Within rVV10, zinc-blende InP [F-43m] (-2.25% uniaxial strain along [110]) is found to have a lowest optical phonon at the zone centre (negative if imaginary) of 287.7 cm⁻¹.